| crystal | space group | system | functional | remark | result |
|---|---|---|---|---|---|
| Cl-doped SnO₂ (P42/mnm, 2.08% of O sites substituted, 1.1×10²¹ cm⁻³) | - | periodic neutral dopants on C2v sites, pristine r2SCAN cell, no SOC | LAK on r2SCAN geometries | the same calculation in HSE06 missed its lab check; another form is close in energy, and other methods may prefer it | optical effective mass along c (undoped host with as many electrons in rigid bands) 0.358 m_e; optical effective mass perpendicular to c (undoped host with as many electrons in rigid bands) 0.439 m_e |
| amorphous 2:1:1 indium-gallium-zinc oxide | - | O atom (neighbours Zn at 1.99 Å (which has 4 O), In at 2.16 Å (6 O), In at 2.19 Å (5 O), Ga at 2.21 Å (5 O); 3.92 Å from the defect) at an O vacancy holding one H (charge 0; as H on metal; the missing O was bonded to 3 In and 1 Zn; nearest metals In at 1.8 Å, Zn at 2.1 Å, In at 2.2 Å, In at 2.4 Å and Ga at 3.3 Å) | DFT-r2SCAN | not checked against measurements; a learned potential made the glass; it may ionize in a larger cell; this form is never the stable one in HSE06 | isotropic ¹⁷O hyperfine coupling -77.0 MHz; principal ¹⁷O hyperfine value (smallest in size) -61.0 MHz; principal ¹⁷O hyperfine value (middle in size) -61.0 MHz; principal ¹⁷O hyperfine value (largest in size) -108 MHz |
| (2×1) Si₀.₅Ge₀.₅(100) with one hydrogen atom chemisorbed on each atom of the surface dimers | - | etch step (*Ge)2(*GeH)Si(OH) + H2O(g) + H2O(g) → (*Ge)(*GeH)Si(OH)2 + *GeH + H2O(g) (H2O breaking the Si-Ge back bond, with a second H2O as the proton's relay), at the silicon atom that originally has one 1.66 Å Si-O bond and 2.39, 2.39 and 2.46 Å Si-Ge bonds, losing the 2.39 Å bond, 1.22 nm² per cell | r2SCAN+rVV10 | not checked against measurements; one random arrangement of the alloy | co-adsorption energy of both molecules before reaction (negative if bound) -1.01 eV; reaction energy (from the separated reactants to the separated products) -0.38 eV; reaction energy (from the separated reactants to the separated products, at the best site found) -0.44 eV; reaction energy (from the separated reactants to the adsorbed products, before desorption) -0.81 eV; desorption energy of the gaseous product 0.43 eV |
| bare Ru(0001) versus methylated amorphous SiO₂ (a model of SiOCH), with 2.8 Si-CH₃ and 1.4 OH per nm² | - | initial uptake of tricarbonyl(trimethylenemethane)ruthenium after the inhibitor benzotriazole (100 Pa; a full layer wherever it stays), P_prec = 10 Pa | transition-state theory on r2SCAN+rVV10 (no better than guessing on published processes) | this method missed its lab check on sticking probabilities; first steps on ideal surfaces, not a film's selectivity; one patch of a glass that a learned potential made; the limits are for a further step that takes 1 s or no time; the slab may have a lower form; this approach missed its lab check on selectivity; uptake on Ru(0001) is rough; uptake on SiOCH may be too low | lower limit of log10 of the uptake rate on Ru(0001) over that on SiOCH (250 °C) 9.7; lower limit of log10 of the uptake rate on Ru(0001) over that on SiOCH (350 °C) 8.9; upper limit of log10 of the uptake rate on Ru(0001) over that on SiOCH (250 °C) 11.1; upper limit of log10 of the uptake rate on Ru(0001) over that on SiOCH (350 °C) 12.2 |
| Si(OH)F₂-SiH₃ + CH3CO3H reaction (aqueous Si-Si oxidation, cluster model of Si) | - | 1 M etchant, +3 explicit H2O, multi-step oxidation | B3LYP-D4/C-PCM | this method missed its lab check | Gibbs energy rise at 25 °C (between the two points that set ωB97M-V's barrier) 35.3 kJ/mol |
| rock-salt TiN | Fm3̄m, #225 | Oᵢ migration, path: the lowest for long-range travel | RPBE | not checked against measurements | lowest principal value of the saddle's elastic dipole less the ground state's orientation average (positive if it expands the crystal) -0.7 eV; middle principal value of the saddle's elastic dipole less the ground state's orientation average (positive if it expands the crystal) -0.7 eV; highest principal value of the saddle's elastic dipole less the ground state's orientation average (positive if it expands the crystal) 5.6 eV |
| cubic Ga₂PtLi | Fm3̄m, #225 | (110) single crystal, in-plane transport perpendicular to [11̄0], fully diffuse surface scattering (p = 0) | r2SCAN + a Boltzmann size-effect model | not checked against measurements; its bulk resistivity comes from a calculation that missed its lab check | thin-film resistivity at 295 K (5 nm thick) 19.7 μΩ cm; thin-film resistivity at 295 K (10 nm thick) 15.5 μΩ cm; thin-film resistivity at 295 K (20 nm thick) 13.1 μΩ cm |
| MFM capacitor at V = 0 (film: Pca21 Hf₀.₅Zr₀.₅O₂ (001), both electrodes: W (110)) | - | 8 cation planes thick, ordered alloy, bcc W strained to fit the film, abrupt single-domain model, polarization counted from cubic fluorite, with 1/2 O removed and 1/2 F added for each outermost cation at its top interface, polarized away from the top interface | r2SCAN+rVV10 | not checked against measurements | out-of-plane electric field in the film (negative if it opposes the polarization) 2.8 MV/cm |
| cubic Au | Fm3̄m, #225 | Mg solute–vacancy exchange jump into a neighboring Au site, d = 2.92 Å, Δ(x, y, z) = (0, 0.5, 0.5) in fractional coordinates | RPBE | not checked against measurements | energy barrier 0.44 eV |
| amorphous 3:1:1 indium-gallium-zinc oxide | - | O atom (bonded to 3 In and 1 Ga; 3.36 Å from the defect) at interstitial H (charge +1; as a hydroxyl; nearest metals In at 2.4 Å, In at 2.8 Å, Zn at 2.8 Å, In at 2.8 Å and In at 2.9 Å) | LAK on r2SCAN geometries | such values missed their lab check; a learned potential made the glass | quadrupole coupling C_Q of ¹⁷O 1.64 MHz |
| the gas-phase dissociative ionization e⁻ + GaCl2(OiPr) → GaCl(OiPr)⁺ + Cl + 2 e⁻ | - | - | r2SCAN-D4//ωB97X-D3(BJ) | not checked against measurements | thermochemical threshold energy at 0 K 11.66 eV |
| H-terminated Si(001)-(2×1) with nonrebonded SB steps | - | reaction Cl(g) + H* → HCl(g) (abstraction by a radical) at a surface Si atom at a step's edge, A = 4.73 nm² per surface cell | HSE06-D3(BJ)//r2SCAN+rVV10 | not checked against measurements; an electron probably moves on adsorption; other bonds change too; the surface has already gained unpaired spins | adsorption energy before reaction (negative if bound) -1.88 eV |
| α-cristobalite SiO₂(101) with 4.9 Q³ silanols/nm² | - | surface O atom (bonded to H and Si, and to Hf of the adsorbate; 0.1 Å above the adsorbate-free surface's top heavy atom) beside the adsorbed product of the step O-Hf(NEt2)3* + H → O-Hf(NEt2)2(NEtCHMe)* + H2 (earlier: Hf(NEt2)4 binds at O-H and loses NEt2 as HNEt2), adsorbed at a surface density of 0.61 × 10¹⁴ per cm² | r2SCAN on r2SCAN+rVV10 geometries | the product may have lower forms | Bader charge of O (ground state) -1.48 e; Bader charge of O (with the core hole, counting its charge) -0.90 e |
| the gas-phase dissociative ionization e⁻ + SbH2Ph → SbH2⁺ + Ph + 2 e⁻ | - | - | CCSD(T)//ωB97X-D3(BJ) | not checked against measurements | thermochemical threshold energy at 0 K 11.42 eV |
| orthorhombic HfO₂ | Pca2₁, #29 | yttrium-on-hafnium substitution, μ_tot(q = +1) = 2 μB, μ_tot(q = 0) = 1 μB | DFT-HSE06 | the same atoms are lower as another defect; such values missed their lab check | effective phonon energy (charge +1, along the +1/0 configuration coordinate) 27 meV; relaxation energy (charge 0, from the geometry of charge +1) 1.39 eV; Huang Rhys factor (charge 0, from the geometry of charge +1) 39; effective phonon energy (charge 0, along the +1/0 configuration coordinate) 31 meV |
| the gas-phase dissociative electron attachment e⁻ + SiMe2(OSiMe3)2 → CH3Si(O)(CH3)OSi(CH3)3⁻ + SiMe3 | - | parent molecule: octamethyltrisiloxane | r2SCAN-D4//ωB97X-D3(BJ) | not checked against measurements | thermochemical threshold energy at 0 K 2.45 eV |
| attack of HCl(aq) that breaks the Si–N bond of Si(OH)₃-NH₂ (a cluster representing silicon nitride) | - | with 3 extra water molecules treated explicitly, 1 mol L⁻¹ preassembled etchant, via an associative pathway | ωB97M-V/SMD//B3LYP-D4 | this method missed its lab check | electronic energy of the reactant complex relative to the separated reactants -90.7 kJ/mol; electronic energy of the first transition state relative to the separated reactants (Si-Cl forms) -67.2 kJ/mol; electronic energy of the intermediate relative to the separated reactants (adduct) -77.4 kJ/mol; electronic energy of the second transition state relative to the separated reactants (Si-N breaks) -32.0 kJ/mol; electronic energy of the product complex relative to the separated reactants -68.2 kJ/mol |
| clean Cu(111) surface | - | reaction HfCpCl3 → Hf(C5H5)Cl2* + Cl* (HfCpCl3 = trichloro(cyclopentadienyl)hafnium) at a full inhibitor layer of butanethiol (bound by BuSH → C4H9S* + ½ H2; 6.1 per nm²), less one molecule per cell,, A = 1.48 nm² per cell | rev-vdW-DF2//r2SCAN+rVV10 | not checked against measurements | transition-state energy (relative to the separated reactants) 2.35 eV; activation barrier (from the adsorbed state) 2.85 eV; shift of the transition-state energy by the inhibitor (inhibited less uninhibited surface, each at its best site) 2.93 eV |
| S substituting for Al at the Σ5 (310)[001] symmetric tilt grain boundary in CsCl-type RuAl | - | 1.18 solute atoms per nm² | DFT-r2SCAN | - | shortest S-Ru distance 2.30 Å; shortest S-Al distance 2.56 Å; Bader charge of the S solute -0.89 e; expansion normal to the boundary, relative to the clean one 0.02 Å |
| periodic (001) heterostructure of alternating SrTiO₃ and BaZrO₃ perovskite layers | - | 1 and 1 cation planes in turn, stress-free, space group Pc, pseudocubic axes a ≤ b, single domain at 0 K and fixed strain | r2SCAN+rVV10 with PBEsol's Born charges and ε∞ | this method missed its lab check; the cell is polar, so this may be a frozen ferroelectric's response; omits the quantum motion that keeps real SrTiO3 non-polar | mean static permittivity 41.1; static permittivity normal to the layers 49.7; static permittivity along a 36.8; static permittivity along b 36.8; static permittivity along c 49.7 |
| V_O defect in amorphous InGaZnO₄ with a low density of 5.53 g/cm³ | - | 168-atom model no. 1, EF = E_CBM, chemical potential from ½O₂ | DD-PBE0 | a learned potential made the glass; not checked against measurements | lowest formation energy plus long-range migration barrier (charge +2) 4.95 eV |
| amorphous 5:1:6 indium-gallium-zinc oxide | - | O atom (neighbours Zn at 2.02 Å (which has 4 O), In at 2.14 Å (5 O), Zn at 2.24 Å (5 O), In at 2.36 Å (6 O)), defect-free, melt-quenched sample 4, broadened by 1 eV, energy scale aligned to the experimental peak of ZnO | r2SCAN with half a core hole | such values missed their lab check; a learned potential made the glass | onset of the O K-edge absorption (where the cross-section reaches 0.25 Mb) 531.01 eV; centroid of the O K-edge absorption (over 528 to 548 eV) 537.92 eV; peak energy of the O K-edge absorption (1st of 2 peaks) 535.9 eV; peak energy of the O K-edge absorption (2nd of 2 peaks) 537.9 eV |
| C dopant at the coincident-lattice interphase boundary between Ru(0001) and body-centred cubic Ta(110) | - | most stable solute site, one solute atom every 0.76 nm², 6:5 match of surface cells, rotated 19.5°, Ta strained 0.2% and -1.8% in-plane | DFT-r2SCAN | an idealized interface, with no sites tried inside the Ta | shortest C-Ta distance from the solute 2.03 Å; shortest C-Ru distance from the solute 2.46 Å; Bader charge of the C solute -1.81 e; Voronoi volume of the C solute 10.4 Å³ |
| diamond-cubic Ge | Fd3̄m, #227 | tantalum interstitial defect | G0W0@r2SCAN + r2SCAN relaxation energies | an unsure finite-size correction; a lower state may be missing; spin-orbit coupling matters here, and is left out; less sure for a partly filled d or f shell; not converged with the cell's size; not checked against measurements | transition level above valence band (+1/0) 0.60 eV |